Calculated properties

## amorphous In-Zn oxide (In:Zn = 1:3), Zn atom (neighbours O at 1.84, 1.86 and 1.95 Å; nearest metal Zn at 2.91 Å; 2.44 Å from the defect) at interstitial H (charge +1; as a hydroxyl; nearest metals Zn at 2.3 Å, Zn at 2.4 Å, In at 2.6 Å, In at 2.8 Å and In at 2.9 Å)
r2SCAN meta-GGA results
remark: not checked against measurements; a learned potential made the glass; without the cell's charged background, about 0.2 eV higher per unit of positive charge; with the core hole its sign may differ
initial-state Zn 1s binding-energy shift (relative to its element's mean in the defect-free film): 0.93 eV
initial-state Zn 1s binding-energy shift (relative to the same atom without the defect): 0.63 eV

## amorphous In-Zn oxide (In:Zn = 1:2), Zn atom (bonded to 4 O; to 5 O without the defect; 2.67 Å from the defect) at interstitial H (charge -1; as H on metal; nearest metals Zn at 1.7 Å, In at 2.0 Å, Zn at 2.7 Å, In at 2.8 Å and Zn at 2.9 Å)
r2SCAN meta-GGA results
remark: not checked against measurements; a learned potential made the glass; usually not the lowest form at this charge; includes a lasting rearrangement of the glass; without the cell's charged background, about 0.2 eV higher per unit of positive charge; with the core hole its sign may differ
initial-state Zn 1s binding-energy shift (relative to its element's mean in the defect-free film): -0.14 eV
initial-state Zn 1s binding-energy shift (relative to the same atom without the defect): 0.36 eV

## amorphous Ga-Zn oxide (Ga:Zn = 1:5), Zn atom (bonded to 4 O; to 5 O without the defect; 2.21 Å from the defect) at an O vacancy holding two H (charge 0; as two H on metals; the missing O was bonded to 1 Ga and 3 Zn; nearest metals Ga at 1.6 Å, Zn at 2.1 Å, Zn at 2.2 Å, Zn at 3.0 Å and Zn at 3.5 Å)
r2SCAN meta-GGA results
remark: not checked against measurements; a learned potential made the glass; includes a lasting rearrangement of the glass; with the core hole its sign may differ
initial-state Zn 1s binding-energy shift (relative to its element's mean in the defect-free film): 0.12 eV
initial-state Zn 1s binding-energy shift (relative to the same atom without the defect): 0.29 eV

## gallium zinc oxide (amorphous, 1 Ga per 2 Zn), Zn atom (bonded to 4 O; 3.72 Å from the defect) (the higher in shift of 2 such) at interstitial H (charge -1; as a hydroxyl; nearest metals Ga at 2.3 Å, Ga at 2.5 Å, Ga at 2.5 Å, Zn at 3.0 Å and Zn at 3.5 Å)
r2SCAN meta-GGA results
remark: not checked against measurements; a learned potential made the glass; metals trap two of the electrons, and in HSE06 such forms are almost never as stable as charge +1; without the cell's charged background, about 0.2 eV higher per unit of positive charge; with the core hole its sign may differ
initial-state Zn 1s binding-energy shift (relative to its element's mean in the defect-free film): 0.57 eV
initial-state Zn 1s binding-energy shift (relative to the same atom without the defect): -0.04 eV

## amorphous multicomponent oxide with In, Ga and Zn cations in a mole ratio of 1:3:2, Zn atom (bonded to 4 O; 2.91 Å from the defect) at an O vacancy with one H 3.6 Å away (charge -1; as H on metal; the missing O was bonded to 1 Ga and 3 Zn; the metals nearest to the vacant site are Zn at 1.2 Å, Ga at 1.6 Å, Zn at 2.4 Å, Ga at 3.0 Å and Ga at 3.5 Å)
r2SCAN meta-GGA results
remark: not checked against measurements; a learned potential made the glass; metals trap two of the electrons, and in HSE06 such forms are almost never as stable as charge +1; without the cell's charged background, about 0.2 eV higher per unit of positive charge; with the core hole its sign may differ
initial-state Zn 1s binding-energy shift (relative to its element's mean in the defect-free film): 0.47 eV
initial-state Zn 1s binding-energy shift (relative to the same atom without the defect): 0.49 eV